DFT results

- rhodium tribromide [C2/m, no. 12], atomically thin sheet, 2 layers thick: HISS (remark: doubtful) directionally averaged hole effective mass (harmonic mean) 2.517 m_e
- TeSeO4 [Ima2]: r2SCAN directionally averaged hole effective mass (harmonic mean) 1.550 m_e
- CaAl2Se4 [I422, no. 97]: PBEsol (remark: doubtful) directionally averaged hole effective mass (harmonic mean) 0.614 m_e
- Ba2Sn3PbTe6 [Cm]: r2SCAN directionally averaged hole effective mass (harmonic mean) 0.251 m_e, excess enthalpy over a mechanical mixture of P-3m1 BaPb2Te3 and P-3m1 BaSn2Te3 0.970 meV atom⁻¹
- LaCuHf2N4 [Cmcm, no. 63]: HISS directionally averaged hole effective mass (harmonic mean) 0.557 m_e
- K4NaLiB2P4 [Cm, no. 8]: AM05 directionally averaged hole effective mass (harmonic mean) 1.140 m_e, excess enthalpy over a mechanical mixture of C2/m K2NaBP2 and C2/m K2LiBP2 4.818 meV atom⁻¹
- InSbS [C2/m, no. 12], atomically thin sheet, 1L: r2SCAN+D4 directionally averaged hole effective mass (harmonic mean) 1.056 m_e
- BaSrW2O8 [I-4, no. 82]: mBEEF (remark: doubtful) directionally averaged hole effective mass (harmonic mean) 3.174 m_e